* tetragonal Ti5ZnGa2(100) in I4/mmm, d_slab = 7.9 Å: HISS density of states within about 0.2 eV of the Fermi level 0.556 states/eV per atom
* Sc2Ga2GeO8 in C2/m, neutral Sc vacancy, 26-atom cell: HSE06 mean outward shift of the defect site's first shell of neighbours 0.090 Å, largest shift of a host atom 0.362 Å
* tetragonal Ta5Rh(110) in P4/mmm, d_slab = 9.2 Å: r²SCAN calculated band gap 0.00 eV
* Nb3Se4 in P63/m, Pd substituting for Nb, 1 in 12: GFN1-xTB (tight binding) density of states within about 0.4 eV of the Fermi level 0.976 states/eV per atom